Relaxed structures from a DFT study of interstitial Cl near the interface of amorphous Al2O3 on amorphous InGaZnO4

They can include metastable forms and reference structures, such as a clean host or a free molecule. Learned potentials proposed many of the starting structures, and made any amorphous part.

A periodic cell (Al52ClGa20In20O158Zn20, charge -1), relaxed in r2SCAN:
271
Lattice="11 0 0 0 11 0 0 0 25.6374" pbc="T T T"
O 7.592 9.491 0.231
Ga 8.325 3.776 0.318
O 0.301 9.935 0.257
In 2.59 3.972 0.493
Zn 6.972 0.26 0.724
Zn 3.573 0.564 0.714
O 5.738 7.199 0.681
Ga 5.711 5.31 1.089
O 8.985 5.361 1.095
In 3.609 7.538 1.093
O 1.417 7.74 1.148
In 9.43 9.115 1.06
O 5.856 3.248 1.182
In 10.966 6.171 1.182
O 3.856 5.408 1.314
O 9.116 2.698 1.611
O 3.353 9.836 1.625
O 3.091 2.231 1.657
Zn 0.021 2.919 1.657
O 0.414 0.993 1.751
Zn 1.477 9.662 1.865
O 0.951 4.511 2.174
O 5.817 0.32 2.365
O 8.785 10.644 2.443
O 9.639 7.577 2.549
Ga 5.804 2.151 2.59
O 6.411 5.574 2.876
Zn 8.456 5.847 2.954
Ga 10.357 0.338 3.092
O 4.309 7.716 3.101
Ga 2.842 2.071 3.457
Zn 8.868 2.922 3.511
O 0.385 9.761 3.495
In 4.258 9.91 3.53
O 1.034 6.753 3.707
O 7.182 2.131 3.812
O 4.598 2.734 3.894
Zn 5.001 4.742 4.003
Ga 1.335 4.908 3.971
Ga 10.717 8.019 3.996
In 7.37 10.956 4.13
O 2.89 0.407 4.187
O 1.588 3.041 4.33
O 9.373 4.599 4.253
Zn 2.864 7.149 4.258
In 6.053 7.356 4.304
O 6.029 9.414 4.447
O 10.089 1.505 4.483
O 3.204 5.221 4.564
O 7.942 6.953 5.03
O 2.932 8.863 5.107
Zn 1.571 10.221 5.052
Ga 5.702 2.486 5.516
O 6.202 4.275 5.547
O 8.756 10.104 5.476
Zn 0.107 3.017 5.653
O 10.671 8.209 5.793
O 6.505 0.913 5.886
O 0.86 4.977 5.89
In 8.299 5.032 5.97
O 5.036 6.847 6.108
In 2.789 4.186 6.434
In 9.724 0.607 6.496
O 4.1 2.461 6.561
Zn 0.31 6.598 6.75
In 8.675 8.308 6.661
O 0.768 10.805 6.721
In 3.86 8.328 6.924
Zn 2.677 1.027 7.005
O 9.692 2.707 6.999
O 1.466 2.626 7.142
O 4.079 10.493 7.173
O 9.438 6.337 7.328
Zn 5.716 5.517 7.415
O 1.736 7.721 7.611
In 6.314 10.925 7.664
O 7.462 4.54 7.837
O 6.964 8.912 7.756
Ga 0.72 9.296 7.851
O 8.399 0.491 8.14
O 4.032 4.617 8.089
O 6.066 1.975 8.536
In 8.103 2.644 8.524
Ga 4.376 2.749 8.514
O 10.054 8.998 8.617
In 0.264 3.052 8.805
O 3.181 1.292 9.016
Zn 8.692 5.608 9.006
O 4.164 8.435 8.992
Ga 3.732 10.332 9.031
O 5.957 6.276 9.289
O 1.883 9.838 9.254
O 10.815 1.19 9.632
O 9.526 3.904 9.649
Zn 2.259 7.731 9.648
In 6.386 8.366 9.697
O 5.408 10.63 9.787
O 1.717 3.871 10.036
Zn 1.499 0.499 10.128
In 9.23 10.899 10.067
Ga 4.652 5.321 10.169
O 4.587 3.427 10.335
O 8.435 7.059 10.251
Ga 10.074 7.982 10.317
O 0.532 6.881 10.371
Zn 6.095 1.424 10.51
O 8.015 1.71 10.529
O 3.199 6.4 10.73
O 7.726 9.781 10.921
Ga 2.962 2.972 11.159
O 10.45 9.536 11.281
In 1.264 5.299 11.591
O 2.266 1.342 11.663
In 9.221 2.887 11.681
Zn 7.369 6.05 11.696
O 3.158 9.244 11.723
O 5.679 8.589 11.754
Zn 4.594 10.464 11.824
O 5.422 5.832 11.931
Ga 4.269 7.405 11.971
O 5.143 1.24 12.168
O 0.073 3.382 12.347
O 8.211 4.528 12.439
O 2.86 4.169 12.538
Ga 7.152 9.396 12.625
O 10.218 0.829 12.774
Ga 0.963 1.488 12.932
Ga 10.712 9.893 13.09
Cl 8.326 7.618 13.234
Zn 4.425 4.775 13.429
Ga 2.424 8.982 13.377
O 3.409 7.309 13.543
O 0.697 8.277 13.509
O 0.497 5.557 13.565
Ga 6.005 1.828 13.664
O 7.868 2.108 13.688
O 1.396 10.706 13.821
O 5.92 3.674 13.944
O 6.472 10.461 13.914
Al 0.094 3.945 14.149
Al 7.748 3.989 14.066
O 1.004 2.441 14.43
O 9.554 9.97 14.535
Al 0.646 6.914 14.626
In 9.324 1.095 14.866
O 9.451 3.685 14.874
O 7.471 5.447 15.131
O 3.125 9.226 15.127
O 4.13 5.558 15.322
O 5.372 1.395 15.399
Al 3.753 7.448 15.373
O 5.634 7.474 15.498
O 10.206 7.144 15.597
Al 1.889 10.39 15.613
Al 6.261 10.867 15.625
O 2.012 6.707 15.682
O 3.087 3.323 15.895
Al 5.817 5.694 15.889
Al 9.832 8.899 15.914
O 0.685 4.241 16.057
Al 2.501 5.002 16.091
Al 8.624 6.446 16.119
Al 1.444 2.475 16.154
O 7.87 0.281 16.263
O 2.225 0.914 16.326
Al 4.64 2.703 16.432
O 8.234 8.224 16.394
O 0.444 9.604 16.384
O 10.561 1.845 16.559
Al 9.836 3.545 16.716
O 5.74 4.073 16.834
O 5.548 9.743 16.774
Al 6.532 8.189 16.894
O 9.01 5.111 17.25
O 8.091 2.795 17.262
O 6.797 6.3 17.436
O 3.896 7.637 17.359
Al 7.303 4.335 17.641
Al 7.907 1.137 17.809
Al 4.208 9.282 17.846
O 2.731 10.119 17.772
O 4.306 1.86 17.943
O 2.51 5.186 17.87
O 1.573 2.547 18.09
Al 0.969 9.549 18.11
Al 2.646 0.986 18.171
Al 2.709 6.844 18.385
O 10.364 3.494 18.543
O 1.356 7.912 18.601
O 6.502 0.51 18.683
Al 10.901 1.762 18.658
Al 1.181 4.273 18.699
O 6.739 8.476 18.703
O 10.222 9.085 18.686
O 9.323 0.816 18.812
O 0.872 0.185 18.859
O 0.155 5.719 19.008
Al 7.238 6.789 19.169
Al 9.479 5.015 19.259
Al 10.703 7.426 19.343
O 7.517 4.67 19.382
O 8.965 6.806 19.395
Al 5.12 1.477 19.497
O 4.574 9.323 19.652
Al 9.493 10.306 19.709
Al 6.396 9.944 19.794
O 3.339 0.861 19.934
O 3.469 6.714 19.983
O 5.971 6.36 20.348
O 1.937 4.205 20.381
O 0.474 1.909 20.475
O 5.984 2.772 20.483
O 7.997 10.145 20.538
Al 0.991 0.194 20.748
Al 4.864 7.74 20.746
Al 6.192 4.598 20.787
O 5.58 0.319 20.911
O 2.065 9.74 20.887
O 9.79 4.679 20.997
Al 3.768 10.432 20.977
Al 2.979 5.454 21.1
O 0.107 7.471 21.076
O 10.442 10.409 21.145
Al 1.336 2.975 21.511
O 6.226 8.732 21.488
O 4.416 4.568 21.671
Al 6.608 1.63 21.834
Al 0.079 5.763 21.847
Al 1.674 8.162 21.806
O 3.639 8.248 22.021
O 1.853 6.272 22.186
Al 7.603 9.591 22.163
O 8.271 2.324 22.274
O 7.202 4.846 22.322
Al 8.87 4.165 22.415
O 2.733 2.439 22.529
O 1.028 0.474 22.572
O 0.496 3.975 22.665
O 3.888 10.91 22.796
Al 4.178 3.357 22.935
Al 10.627 10.25 22.912
O 7.011 0.088 23.035
O 9.079 9.075 23.026
O 9.825 5.923 23.146
O 5.633 2.372 23.155
Al 2.501 0.846 23.339
O 0.79 8.866 23.31
O 5.046 6.446 23.637
Al 4.173 7.92 23.648
Al 6.599 5.763 23.72
Al 9.311 7.458 23.787
Al 5.373 10.833 23.774
Al 8.711 1.711 23.896
O 10.016 0.539 24.222
O 9.331 3.533 24.215
O 7.606 7.165 24.207
Al 0.114 3.964 24.346
O 5.388 9.126 24.273
O 4.09 3.486 24.7
O 2.86 8.069 24.785
O 2.173 0.552 25.003
Al 5.735 2.644 25.044
Al 1.074 8.413 25.039
O 6.723 4.616 25.108
O 7.52 1.955 25.209
O 1.012 5.181 25.224
Al 6.588 8.223 25.216
O 5.216 0.814 25.261
O 10.29 7.683 25.256
O 0.611 2.605 25.358
Al 0.465 0.771 25.524

A periodic cell (Al52ClGa20In20O158Zn20, charge -1), relaxed in r2SCAN:
271
Lattice="11 0 0 0 11 0 0 0 25.6374" pbc="T T T"
O 7.6 9.484 0.224
O 0.309 9.929 0.248
Ga 8.312 3.781 0.322
In 2.583 3.964 0.485
Zn 6.975 0.26 0.685
Zn 3.583 0.547 0.701
O 5.719 7.185 0.656
Ga 5.71 5.303 1.092
O 8.962 5.368 1.095
In 3.588 7.512 1.108
O 1.403 7.728 1.136
In 9.439 9.102 1.067
O 5.885 3.242 1.176
In 10.953 6.159 1.166
O 3.854 5.389 1.306
O 3.105 2.223 1.621
O 9.126 2.69 1.584
O 3.387 9.797 1.579
O 0.435 0.987 1.743
Zn 0.032 2.909 1.661
Zn 1.509 9.651 1.85
O 0.954 4.515 2.16
O 5.844 0.313 2.322
O 8.838 10.622 2.443
O 9.694 7.559 2.549
Ga 5.848 2.133 2.583
O 6.411 5.554 2.872
Zn 8.465 5.852 2.978
Ga 10.413 0.302 3.099
O 4.295 7.681 3.114
Ga 2.871 2.041 3.422
Zn 8.898 2.883 3.494
O 0.458 9.743 3.503
In 4.319 9.87 3.485
O 1.119 6.751 3.738
O 7.216 2.093 3.819
O 4.621 2.701 3.873
Zn 5.019 4.703 4.002
Ga 1.386 4.895 3.955
Ga 10.786 8.003 3.99
O 2.936 0.354 4.078
In 7.419 10.926 4.128
O 9.393 4.563 4.227
O 1.614 3.012 4.281
In 6.05 7.313 4.329
O 6.11 9.357 4.332
Zn 2.925 7.143 4.392
O 10.123 1.477 4.472
O 3.236 5.187 4.582
O 7.96 6.9 4.997
Zn 1.689 10.209 5.051
O 3.063 8.871 5.207
O 8.82 10.063 5.445
Ga 5.694 2.424 5.509
O 6.205 4.218 5.546
Zn 0.139 2.967 5.621
O 6.4 0.798 5.834
O 10.717 8.168 5.789
O 0.882 4.911 5.866
In 8.312 4.986 5.937
O 5.035 6.814 6.137
In 2.796 4.115 6.427
In 9.799 0.54 6.488
O 4.11 2.41 6.567
Zn 0.345 6.54 6.715
In 8.709 8.273 6.656
O 0.842 10.754 6.705
O 9.743 2.63 6.988
O 1.498 2.529 7.107
In 3.948 8.313 7.07
Zn 2.682 0.945 7.2
O 9.48 6.263 7.275
Zn 5.746 5.456 7.406
O 4.084 10.466 7.386
O 1.792 7.642 7.603
O 6.903 8.826 7.648
In 6.277 10.862 7.667
O 7.5 4.479 7.806
Ga 0.76 9.226 7.793
O 8.346 0.463 8.028
O 4.028 4.585 8.088
O 6.084 1.928 8.52
In 8.1 2.572 8.473
Ga 4.416 2.72 8.49
O 10.085 8.93 8.501
In 0.286 2.837 8.782
Zn 8.868 5.442 8.94
O 3.272 1.326 9.16
O 4.277 8.415 9.155
O 5.908 6.191 9.283
O 1.921 9.723 9.253
Ga 3.777 10.308 9.298
O 10.806 0.97 9.497
O 9.543 3.707 9.635
Zn 2.034 7.664 9.638
In 6.471 8.24 9.668
O 1.666 3.847 9.93
O 5.541 10.595 9.935
In 9.113 10.863 9.94
Ga 4.528 5.28 10.098
O 8.44 6.704 10.249
O 4.584 3.391 10.325
Ga 9.796 8.054 10.31
O 0.341 6.939 10.437
Zn 5.999 1.495 10.533
O 7.962 1.592 10.547
O 8.17 9.178 10.475
Zn 1.114 10.934 10.501
O 3.07 6.388 10.672
Ga 2.878 2.804 10.963
O 10.634 9.702 11.257
In 1.174 5.242 11.502
Zn 7.237 5.877 11.532
O 2.036 1.27 11.565
In 9.175 2.812 11.659
O 3.302 9.378 11.715
Ga 4.168 7.463 11.822
O 5.29 5.822 11.873
O 5.77 8.456 11.974
Zn 5.049 10.346 12.044
O 5.125 1.257 12.246
O 10.995 3.431 12.329
O 2.79 4.042 12.387
O 8.083 4.41 12.39
O 10.138 0.927 12.861
Ga 0.913 1.568 12.94
Ga 10.657 9.952 13.101
Cl 8.395 7.537 13.176
Zn 4.292 4.762 13.293
Ga 2.423 9.095 13.304
O 0.527 5.584 13.538
O 3.384 7.382 13.47
O 0.701 8.354 13.482
Ga 5.873 1.984 13.708
Ga 6.462 8.452 13.729
O 7.732 2.127 13.829
O 1.357 10.77 13.822
O 5.824 3.808 14.008
Al 0.056 3.997 14.114
Al 7.71 3.998 14.06
O 6.223 10.212 14.068
O 1.02 2.54 14.414
Al 0.641 6.97 14.554
O 9.53 9.986 14.562
In 9.248 1.096 14.886
O 9.424 3.759 14.852
O 7.447 5.484 15.096
O 3.1 9.27 15.092
O 5.709 7.584 15.249
O 4.108 5.661 15.314
Al 3.647 7.489 15.302
O 5.292 1.434 15.42
O 10.227 7.172 15.578
Al 1.863 10.435 15.587
O 1.972 6.75 15.653
Al 6.164 10.911 15.676
Al 5.795 5.648 15.821
O 3.06 3.385 15.886
Al 9.839 8.915 15.92
Al 8.654 6.452 16.029
Al 1.413 2.516 16.143
O 0.646 4.282 16.089
Al 2.46 5.052 16.078
O 7.797 0.284 16.271
O 2.206 0.955 16.318
O 8.213 8.212 16.341
O 0.443 9.632 16.377
O 10.53 1.876 16.522
Al 4.583 2.74 16.453
Al 9.819 3.579 16.691
O 5.717 4.083 16.815
O 5.528 9.723 16.805
Al 6.538 8.205 16.928
O 8.066 2.802 17.248
O 8.938 5.143 17.214
O 3.922 7.653 17.28
O 6.639 6.375 17.376
Al 7.275 4.33 17.619
Al 7.875 1.148 17.809
O 2.723 10.146 17.758
O 2.502 5.22 17.853
Al 4.183 9.291 17.852
O 4.267 1.901 17.961
O 1.539 2.577 18.077
Al 0.966 9.571 18.098
Al 2.613 1.01 18.17
Al 2.727 6.873 18.353
O 10.318 3.517 18.52
O 1.363 7.931 18.568
O 6.464 0.525 18.671
Al 10.873 1.79 18.655
Al 1.154 4.307 18.661
O 6.764 8.497 18.712
O 10.211 9.101 18.656
O 0.858 0.211 18.839
O 9.305 0.826 18.791
O 0.12 5.744 18.942
Al 7.206 6.783 19.149
Al 9.455 5.043 19.238
O 7.471 4.725 19.338
Al 10.69 7.442 19.31
O 8.94 6.825 19.357
Al 5.095 1.494 19.503
O 4.56 9.325 19.642
Al 9.48 10.317 19.696
Al 6.382 9.957 19.801
O 3.309 0.87 19.934
O 3.466 6.737 19.958
O 5.953 6.38 20.348
O 1.9 4.236 20.352
O 0.452 1.927 20.461
O 5.989 2.786 20.466
O 7.986 10.182 20.533
Al 0.985 0.21 20.733
Al 6.162 4.614 20.787
Al 4.855 7.754 20.756
O 5.556 0.335 20.9
O 2.049 9.744 20.859
O 9.771 4.7 20.968
O 0.1 7.476 21.04
Al 3.748 10.438 20.974
Al 2.961 5.471 21.07
O 10.438 10.416 21.126
Al 1.318 2.997 21.49
O 6.216 8.759 21.47
O 4.391 4.57 21.635
Al 6.605 1.642 21.832
Al 0.064 5.778 21.832
Al 1.66 8.174 21.793
O 3.626 8.267 22.015
O 1.841 6.286 22.164
Al 7.596 9.609 22.156
O 8.271 2.335 22.264
O 7.192 4.856 22.303
Al 8.867 4.188 22.405
O 1.026 0.484 22.55
O 2.715 2.463 22.512
O 0.468 3.99 22.645
O 3.872 10.923 22.782
Al 4.165 3.376 22.924
Al 10.623 10.26 22.9
O 6.988 0.096 23.017
O 9.072 9.085 23.008
O 5.627 2.4 23.133
O 9.797 5.942 23.112
Al 2.492 0.866 23.328
O 0.78 8.872 23.293
O 5.033 6.442 23.58
Al 4.159 7.915 23.645
Al 6.587 5.767 23.71
Al 9.291 7.47 23.777
Al 5.357 10.829 23.76
Al 8.726 1.735 23.889
O 10.019 0.545 24.205
O 9.329 3.549 24.205
O 7.588 7.173 24.194
Al 0.113 3.954 24.337
O 5.378 9.123 24.262
O 4.084 3.495 24.687
O 2.846 8.044 24.776
O 2.174 0.549 24.987
Al 5.734 2.654 25.029
Al 1.067 8.406 25.029
O 6.712 4.614 25.089
O 5.211 0.823 25.231
O 7.52 1.957 25.186
O 1.003 5.178 25.205
O 10.28 7.682 25.238
Al 6.578 8.228 25.218
O 0.612 2.597 25.344
Al 0.471 0.763 25.523

A periodic cell (Al52ClGa20In20O158Zn20, charge -1), relaxed in r2SCAN:
271
Lattice="11 0 0 0 11 0 0 0 25.6374" pbc="T T T"
O 7.588 9.472 0.225
O 0.308 9.909 0.229
Ga 8.324 3.758 0.327
In 2.588 3.946 0.493
Zn 6.948 0.244 0.696
Zn 3.581 0.571 0.731
O 5.747 7.151 0.678
In 9.438 9.093 1.036
Ga 5.7 5.262 1.112
O 8.967 5.339 1.12
In 3.603 7.509 1.073
O 1.41 7.72 1.133
O 5.872 3.213 1.211
In 10.961 6.142 1.181
O 3.847 5.385 1.292
O 9.161 2.663 1.567
Zn 0.063 2.878 1.634
O 3.392 9.808 1.585
O 0.44 0.957 1.723
O 3.075 2.226 1.67
Zn 1.516 9.662 1.831
O 0.961 4.476 2.167
O 5.834 0.322 2.341
O 8.846 10.597 2.434
O 9.662 7.552 2.519
Ga 5.886 2.145 2.666
O 6.397 5.493 2.9
Zn 8.47 5.828 2.994
Ga 10.409 0.303 3.081
O 4.291 7.676 3.066
Ga 2.891 2.054 3.483
Zn 8.951 2.885 3.472
O 0.437 9.734 3.471
In 4.302 9.883 3.499
O 1.058 6.708 3.676
O 7.315 2.057 3.804
O 4.641 2.672 3.945
Ga 10.772 7.997 3.932
Ga 1.363 4.871 3.958
In 7.386 10.904 4.05
O 2.889 0.351 4.109
Zn 5.021 4.634 4.071
Zn 2.881 7.109 4.237
O 9.44 4.548 4.251
In 6.031 7.258 4.252
O 6.117 9.29 4.272
O 1.626 3.022 4.369
O 10.18 1.46 4.481
O 3.221 5.193 4.577
O 7.945 6.836 4.96
Zn 1.604 10.208 5.049
O 2.943 8.831 5.07
O 8.707 10.139 5.514
Zn 0.071 3.036 5.638
O 6.197 4.168 5.616
O 6.185 0.672 5.653
O 10.666 8.21 5.72
Ga 5.626 2.392 5.764
O 0.851 4.981 5.884
In 8.346 4.935 5.969
O 5.045 6.844 6.105
In 2.73 4.158 6.446
In 9.749 0.619 6.486
In 8.668 8.251 6.518
O 3.912 2.41 6.557
Zn 0.321 6.63 6.702
O 0.788 10.796 6.737
O 9.558 2.741 6.903
In 3.846 8.331 6.89
Zn 2.593 0.992 7.071
O 1.354 2.609 7.189
O 3.967 10.454 7.188
O 9.464 6.358 7.294
Zn 5.699 5.452 7.364
In 6.391 10.892 7.525
O 1.726 7.75 7.607
O 7.003 8.852 7.654
O 7.491 4.623 7.847
O 6.077 2.102 7.937
Ga 0.762 9.344 7.928
O 8.425 0.492 8.149
O 4.008 4.586 8.068
Ga 4.415 2.717 8.516
In 8.04 2.69 8.48
O 10.094 9.053 8.667
In 0.261 3.097 8.859
Zn 8.705 5.684 8.979
O 4.165 8.416 8.986
O 3.252 1.256 9.084
Ga 3.822 10.33 9.065
O 5.929 6.206 9.251
O 1.936 9.822 9.348
In 6.303 8.265 9.51
O 5.626 10.599 9.533
O 9.543 3.977 9.628
Zn 2.255 7.667 9.583
O 10.86 1.222 9.696
Zn 1.566 0.528 10.143
O 1.76 3.852 10.073
In 9.275 10.934 10.08
Ga 4.626 5.3 10.159
O 8.402 7.162 10.214
O 4.624 3.419 10.296
Ga 10.1 7.982 10.294
O 7.967 1.859 10.429
O 0.53 6.855 10.367
O 3.206 6.443 10.742
Zn 6.412 0.806 10.863
Ga 3.042 2.945 11.173
O 10.385 9.519 11.305
O 7.723 10.383 11.363
In 9.183 2.993 11.613
In 1.296 5.288 11.598
O 5.897 8.415 11.577
O 2.304 1.339 11.721
Zn 7.321 6.131 11.662
O 5.399 5.816 11.911
Ga 4.34 7.471 11.937
O 3.372 9.346 11.889
O 5.138 1.37 12.231
O 0.045 3.372 12.34
O 8.225 4.63 12.429
O 2.883 4.159 12.541
Zn 4.457 10.672 12.61
Ga 7.087 9.342 12.685
O 10.197 0.836 12.791
Ga 0.926 1.517 12.906
Ga 10.669 9.913 13.101
Cl 8.371 7.651 13.232
Zn 4.373 4.921 13.432
Ga 2.385 8.909 13.383
O 3.455 7.278 13.515
O 0.659 8.257 13.495
O 0.488 5.552 13.559
Ga 5.951 2.082 13.697
O 7.811 2.18 13.66
O 1.379 10.685 13.806
O 6.086 10.278 13.911
O 5.929 3.876 14.008
Al 0.089 3.942 14.144
Al 7.786 4.088 14.056
O 1.019 2.453 14.414
Al 0.6 6.903 14.633
O 9.52 9.994 14.556
In 9.281 1.137 14.83
O 9.445 3.683 14.861
O 7.511 5.506 15.143
O 3.111 9.218 15.11
O 5.303 1.457 15.356
O 4.114 5.575 15.363
Al 3.751 7.446 15.381
O 5.631 7.478 15.493
O 10.185 7.156 15.628
Al 1.869 10.388 15.595
Al 6.131 10.889 15.596
O 1.993 6.714 15.652
O 3.065 3.338 15.899
Al 5.83 5.686 15.863
Al 9.818 8.917 15.927
O 0.664 4.243 16.05
Al 1.431 2.47 16.143
Al 2.474 5.013 16.092
O 7.76 0.319 16.17
Al 8.605 6.477 16.192
O 2.225 0.91 16.308
O 8.22 8.266 16.412
O 0.438 9.602 16.376
O 10.546 1.842 16.526
Al 4.606 2.738 16.46
Al 9.832 3.542 16.712
O 5.738 4.083 16.84
O 5.501 9.755 16.778
Al 6.513 8.211 16.889
O 8.081 2.784 17.243
O 9.008 5.097 17.262
O 6.82 6.31 17.423
O 3.879 7.632 17.356
Al 7.303 4.323 17.646
Al 7.874 1.116 17.761
O 2.714 10.114 17.763
O 4.293 1.86 17.945
O 2.486 5.183 17.867
Al 4.184 9.271 17.863
O 1.556 2.535 18.075
Al 0.959 9.538 18.105
Al 2.63 0.976 18.166
Al 2.7 6.834 18.392
O 10.351 3.475 18.537
O 1.346 7.9 18.592
O 6.486 0.497 18.665
Al 10.883 1.746 18.652
Al 1.166 4.259 18.701
O 6.714 8.475 18.696
O 10.212 9.071 18.672
O 0.857 0.176 18.848
O 9.303 0.783 18.753
O 0.141 5.705 19.002
Al 7.225 6.79 19.168
Al 9.465 5.002 19.259
Al 10.694 7.414 19.338
O 7.509 4.658 19.381
O 8.953 6.8 19.382
Al 5.112 1.467 19.497
O 4.555 9.309 19.655
Al 9.479 10.294 19.693
Al 6.38 9.937 19.796
O 3.326 0.846 19.925
O 3.462 6.696 19.983
O 5.96 6.346 20.338
O 1.931 4.185 20.373
O 0.461 1.896 20.465
O 5.981 2.757 20.477
O 7.986 10.137 20.527
Al 0.982 0.18 20.741
Al 4.855 7.724 20.749
Al 6.183 4.583 20.791
O 5.569 0.307 20.898
O 2.052 9.723 20.871
O 9.781 4.662 20.989
Al 3.753 10.417 20.975
Al 2.971 5.433 21.099
O 0.099 7.456 21.067
O 10.429 10.403 21.131
Al 1.33 2.955 21.507
O 6.22 8.718 21.473
O 4.409 4.547 21.663
Al 6.603 1.615 21.838
Al 0.07 5.746 21.842
Al 1.666 8.146 21.802
O 3.63 8.236 22.016
O 1.844 6.256 22.178
Al 7.595 9.577 22.156
O 8.268 2.308 22.272
O 7.195 4.832 22.319
Al 8.865 4.157 22.416
O 2.73 2.425 22.523
O 1.028 0.46 22.56
O 0.489 3.962 22.654
O 3.883 10.892 22.784
Al 4.176 3.341 22.939
Al 10.619 10.234 22.902
O 6.99 0.064 23.022
O 9.071 9.055 23.011
O 9.807 5.905 23.128
O 5.633 2.364 23.15
Al 2.501 0.831 23.335
O 0.783 8.851 23.295
O 5.038 6.42 23.612
Al 4.168 7.894 23.641
Al 6.589 5.736 23.729
Al 9.296 7.438 23.776
Al 5.361 10.805 23.773
Al 8.72 1.708 23.897
O 10.015 0.519 24.205
O 9.332 3.521 24.21
O 7.596 7.141 24.204
Al 0.116 3.937 24.338
O 5.382 9.096 24.272
O 4.09 3.464 24.703
O 2.848 8.032 24.765
O 2.187 0.526 24.996
Al 1.067 8.384 25.026
Al 5.739 2.63 25.053
O 6.713 4.575 25.106
O 5.21 0.8 25.245
O 7.52 1.934 25.201
O 1 5.156 25.22
O 10.284 7.655 25.237
Al 6.584 8.197 25.225
O 0.627 2.572 25.326
Al 0.475 0.74 25.505
